| compound | symmetry | system | method | mean distance to the nearest neighbour [Å] | distance between the film's outermost nuclei [Å] | shortest distance between two atoms [Å] |
|---|---|---|---|---|---|---|
| CaMg6Zn6 | P6/mmm | (10-11) surface, 12.6 Å film | r2SCAN meta-GGA | 2.773 | 11.88 | 2.567 |
| double perovskite La$_2$MnNiO$_6$ | P2$_1$/c | (010) face, 8.1 Å thick | HSE06 hybrid DFT | 1.974 | 7.482 | 1.788 |
| Y$_2$ZrIr$_3$ | P6$_3$/mmc | (10-10) face, 4.9 Å thick | r2SCAN meta-GGA | 2.721 | 3.450 | 2.485 |
| CdHg$_2$Te$_3$ | F222 | (110) face, 9.0 Å thick | DFT (PBEsol) | 2.834 | 8.518 | 2.739 |